HSE06 ΔSCF on r2SCAN geometries predicts that an O atom (of a hydroxyl; neighbours Ga at 1.92 Å (which has 4 O), Zn at 2.16 Å (5 O); H at 0.975 Å; 0.97 Å from the defect) at interstitial H (charge +1; as a hydroxyl; nearest metals Ga at 2.3 Å, Zn at 2.4 Å, Zn at 2.6 Å, In at 2.8 Å and In at 2.8 Å) in amorphous InGaZnO4 (remark: a learned potential made the glass; includes a lasting rearrangement of the glass; without the cell's charged background, about 0.2 eV higher per unit of positive charge) has a core-level O 1s binding-energy shift (relative to its element's mean in the defect-free film) of 1.11 eV.
HSE06 ΔSCF on r2SCAN+rVV10 geometries predicts that an O atom (in a molecule with no bond to the surface; bonded to C; accepting 2 H bonds from O) of intact adsorbed benzaldehyde on am-SiO₂ with a surface OH concentration of 4.1 per nm² (adsorbed at a surface density of 0.69 × 10¹⁴ per cm²) (remark: not checked against measurements; one small patch, and a learned potential made the glass; the surface is metastable, as it has a lower form; at best metastable, as a reacted form is lower) has a core-level O 1s binding-energy shift (relative to O bonded to C in gaseous benzaldehyde) of 0.59 eV.